Simulation summary

MS2 gives SrCu$_2$Al$_3$ (P6/mmm) (on the lattice of SrAg2Al3) a calculated band gap of 0.00 eV.
mBJ predicts that Zn$_2$SSe (P$\bar{4}$m2) has a calculated band gap of 3.14 eV.
HISS gives Lu$_3$Ni$_2$Au (P4/mmm) a calculated band gap of 0.00 eV.
r2SCAN+SOC predicts that HgZn$_4$S$_5$ (I$\bar{4}$) has a calculated band gap of 1.91 eV.
HISS+SOC predicts that SrBi$_2$O$_4$ (C2/m) has a calculated band gap of 4.09 eV.
MS-PBEl predicts that orthorhombic magnesium silicon nitride has a calculated band gap of 4.46 eV. Measurements on it find a band gap of 5.6 eV (X-ray emission and absorption).
HSE06 predicts that MgHgSe$_2$ (I$\bar{4}$2d) (+2% uniaxial strain along [001], other dimensions held) has a calculated band gap of 1.59 eV.
HSE06+D3 gives ZnAsS$_3$ (C2/m) a calculated band gap of 2.77 eV.